Task: estimate the rev-vdW-DF2 result for Ru(Me-amd)2(CO)2 adsorbed on Ru/Si-terminated CsCl-type RuSi(110) (Me-amd: N,N'-dimethylacetamidinate).
Answer: longest Ru-N bond length in the adsorbate 2.14 Å, longest C-N bond length in the adsorbate 1.44 Å, C–C bond length in the adsorbate 1.49 Å, length of the C–H bond in the adsorbed state 1.16 Å, length of the Ru–C bond in the adsorbed state 1.86 Å and length of the C–O bond in the adsorbed state 1.16 Å

Task: estimate the rev-vdW-DF2 result for Ru(Me-amd)2(CO)2 adsorbed on Ru(0001) precovered with 12.6 Si per nm² (1.59 nm² cell, Me-amd: N,N'-dimethylacetamidinate) (remark: the surface itself rearranges; an adsorbed state may be short-lived; the layer has a lower arrangement that the search missed; the search may have missed a lower arrangement of the layer).
Answer: longest Ru-N bond length in the adsorbate 2.15 Å, longest C-N bond length in the adsorbate 1.44 Å, C–C bond length in the adsorbate 1.50 Å, length of the Ru–C bond in the adsorbed state 1.86 Å and length of the C–O bond in the adsorbed state 1.16 Å